Calculated properties

According to r²SCAN, Ta3NbAs4O4 (P1) has a unit cell dimension a of 5.517 Å, a length of lattice vector b of 5.711 Å, a c-axis length of 6.040 Å, a calculated density of 8.856 g/cc and an average nearest-neighbour interatomic distance of 2.198 Å.